DFT results

Q: What does PET-OMAD-S (machine-learned potential) give for Zr4SiC (space group Imma)?
A: The shear modulus (Hill average) is 32.43 GPa, the Young's modulus (Hill average) is 85.84 GPa, the Poisson's ratio (Hill average) is 0.324, the longitudinal speed of sound in a polycrystal is 4.661 km/s, the transverse speed of sound in a polycrystal is 2.380 km/s and the elastic Debye temperature is 294.6 K.

Q: What does MACE-MPA-0 (machine-learned potential) give for Fe3Co2Cu7 (space group P-4m2)?
A: The shear modulus (Hill average) is 60.42 GPa, the Young's modulus (Hill average) is 159.3 GPa, the elastic constant C11 is 189.6 GPa, the elastic constant C12 is 115.7 GPa, the elastic constant C13 is 130.6 GPa and the elastic constant C33 is 183.1 GPa.

Q: What does PET-OMAD-S (machine-learned potential) give for Ta2WN3 (space group P-6)?
A: The shear modulus (Hill average) is 164.2 GPa, the Young's modulus (Hill average) is 420.7 GPa, the elastic constant C11 is 493.1 GPa, the elastic constant C12 is 245.3 GPa, the elastic constant C13 is 192.3 GPa and the elastic constant C33 is 638.5 GPa.

Task: estimate the SevenNet-l3i5 (machine-learned potential) result for Mg3Zn2O5 (space group R-3m).
Answer: shear modulus (Hill average) 72.66 GPa, Young's modulus (Hill average) 188.5 GPa, elastic constant C11 275.8 GPa, elastic constant C12 104.5 GPa, elastic constant C13 88.66 GPa and elastic constant C33 279.8 GPa

Q: What does MACE-MPA-0 (machine-learned potential) give for Al2Sc5N7 (space group I-4m2)?
A: The shear modulus (Hill average) is 47.69 GPa, the Young's modulus (Hill average) is 129.6 GPa, the elastic constant C11 is 263.8 GPa, the elastic constant C12 is 105.1 GPa, the elastic constant C13 is 137.2 GPa and the elastic constant C33 is 148.5 GPa.

Task: estimate the rigid-ion Morse (force field) result for MnGeO3 (space group R3c) (remark: not the ground state; doubtful).
Answer: shear modulus (Hill average) 114.8 GPa, Young's modulus (Hill average) 291.5 GPa, elastic constant C11 384.1 GPa, elastic constant C12 162.1 GPa, elastic constant C13 109.4 GPa and elastic constant C33 374.4 GPa

Task: estimate the SevenNet-l3i5+D3(BJ) (machine-learned potential) result for wurtzite CdTe.
Answer: shear modulus (Hill average) 10.26 GPa, Young's modulus (Hill average) 28.40 GPa, elastic constant C11 53.60 GPa, elastic constant C12 36.42 GPa, elastic constant C13 29.99 GPa and elastic constant C33 66.61 GPa
When CdTe (F-43m) is measured, the shear modulus is 14.2 GPa and the Young's modulus is 38 GPa (polycrystal, 298 K).

Task: estimate the PET-OMat-S (machine-learned potential) result for Ta2NbP3 (space group P-6).
Answer: shear modulus (Hill average) 36.55 GPa, Young's modulus (Hill average) 101.7 GPa, elastic constant C11 180.2 GPa, elastic constant C12 153.8 GPa, elastic constant C13 115.9 GPa and elastic constant C33 275.5 GPa